[r²SCAN] TiNaF₅ in I2₁2₁2₁, #24: total magnetic moment per atom = 0.00 μB/atom